Simulation summary

With transition-state theory on rev-vdW-DF2 on r²SCAN+rVV10 geometries, we obtain for one CO2 molecule in amorphous silicon oxycarbide with 9% C and no H (modelled as Si42C10O64) (remark: not checked against measurements; the glass is a bond-switching model; may hold only below about 10^3 Pa; for the intact gas, which may also react with the glass; uncertain by an order of magnitude or more; a real film may be far more permeable; in some cells one of the path's saddles is unconfirmed, so the barrier may be too low) a common logarithm of the infinite-dilution permeability in mol m⁻¹ s⁻¹ Pa⁻¹ at T = 25 °C (median of 5 supercells) of -25.7.

With LAK on r²SCAN geometries, we obtain for a Zn atom (neighbours O at 1.92, 1.97 and 1.98 Å; H at 1.65 and 1.75 Å; nearest metal Zn at 2.95 Å; 1.65 Å from the defect) at an O vacancy holding two H (charge +1; as two H on metals; the missing O was bonded to 3 In and 1 Zn; nearest metals Zn at 1.7 Å, In at 2.3 Å, In at 2.3 Å, In at 2.5 Å and Zn at 3.0 Å) in InGaZnO4 in the amorphous state (remark: a learned potential made the glass; the structure isn't a minimum in HSE06; this form is never the stable one in HSE06) a s-projected atomic spin population (PAW sphere) of -0.016 electrons, an on-site p spin magnetisation within the PAW radius of -0.007 electrons and a local d spin magnetization in the PAW sphere of 0.094 electrons.

With r²SCAN, we obtain for the antiphase boundary on (110) in gallium phosphide (space group F-43m) (after shear displacement parallel to the boundary plane, starting from the ideal structure) a dilatation normal to the fault plane of 0.02 angstrom.

Calculations on the Au interstitial in sapphire (alumina) (net spin moment: 0 μB for charge +1, 1 μB for charge 0, metastable defect configuration for charge 0) with DD-r²SCAN (remark: one charge is never the lowest (negative U); it has rearranged away from the named sites) yield an E(+/0) - E_VBM of 8.43 eV and an E_CBM - E(+/0) of 1.72 eV.